Computed values

Crystal & Space group & Theory & Result \\
\hline
Ba₂MnAs₂ & Ibam, orthorhombic & r²SCAN + SOC & mL(Mn) with the spin axis along [1 −0.10 0] 0.014 Bohr magnetons; mL(Mn) with the spin axis along [0.35 1 0] 0.013 Bohr magnetons \\
CaCrP₂O₇ & P1̄, triclinic & r²SCAN + SOC & mL(Cr) with the spin axis along [−0.23 1 0.15] -0.011 Bohr magnetons \\
ScMnSb₂ & P4/nmm, tetragonal & r²SCAN + SOC & Sc orbital moment for magnetization along the c axis 0.008 Bohr magnetons; Mn orbital moment for magnetization along the c axis 0.019 Bohr magnetons; orbital moment per Mn atom (M ∥ a) 0.026 Bohr magnetons \\
VMnNi₂ & P4/mmm, tetragonal & r²SCAN + SOC & Mn orbital moment for magnetization along the c axis 0.015 Bohr magnetons; orbital moment per Mn atom (M ∥ a) 0.012 Bohr magnetons \\
C8H11FeO5 & P21/m & r²SCAN + SOC & mL(Fe) with the spin axis along [0.24 0 1] 0.016 Bohr magnetons; mL(Fe) with the spin axis along [1 0 0.08] 0.014 Bohr magnetons \\
ScCoZn2 & Cmcm & r²SCAN + SOC & orbital moment μL of Sc for b-axis magnetisation -0.002 Bohr magnetons; orbital moment μL of Co for b-axis magnetisation 0.064 Bohr magnetons \\
AgRuCl₆ & R3̄, rhombohedral & r²SCAN + SOC & mL(Ru) with the spin axis along [0.05 −0.13 1] 0.025 Bohr magnetons; mL(Cl) with the spin axis along [0.05 −0.13 1] 0.006 Bohr magnetons; mL(Ru) with the spin axis along [1 0.52 0] 0.021 Bohr magnetons; mL(Cl) with the spin axis along [1 0.52 0] 0.005 Bohr magnetons \\
CoCrS₂ & P4̄m2, tetragonal & r²SCAN + SOC & Co orbital moment for magnetization along the c axis 0.067 Bohr magnetons; Cr orbital moment for magnetization along the c axis 0.008 Bohr magnetons; S orbital moment for magnetization along the c axis 0.003 Bohr magnetons; orbital moment per Cr atom (M ∥ a) -0.006 Bohr magnetons; orbital moment per S atom (M ∥ a) 0.002 Bohr magnetons \\